Simulation summary

Crystal	System	Functional	Remark	Ta-O bond length of the newly formed bond in the product [Å]
amorphous InGaZnO4 with 6.9 OH per nm²	reaction O-TaCl4* + H2O → O-TaCl3(OH)* + HCl (co-reactant's ligand exchange; following O-H* + TaCl5 → O-TaCl4* + HCl; the grafted Ta is bonded to one O and one OH of the surface), 1.16 nm² cell	r²SCAN+rVV10	one patch of a glass that a learned potential made	1.89